Calculated properties

θ-CuAl<sub>2</sub>(101), Al/Cu-terminated, covered by an atomic N adlayer, 1.41 nm² cell / r2SCAN+rVV10//rev-vdW-DF2 (remark: not checked against measurements; the surface itself rearranges; lies above a mixture of thinner and denser layers in rev-vdW-DF2) / average formation energy per adsorbed species at 8.5 per square nanometre, relative to N<sub>2</sub> in the gas phase -1.14 eV
an adlayer of atomic N on Al/Ru-terminated RuAl(110), 1.01 nm² cell / optB88-vdW//rev-vdW-DF2 (remark: not checked against measurements; the surface itself rearranges; at best metastable in rev-vdW-DF2; may be far too high, as forms that rebuild the surface were set aside) / average formation energy per adsorbed species at 13.8 per square nanometre, relative to N<sub>2</sub> in the gas phase -0.19 eV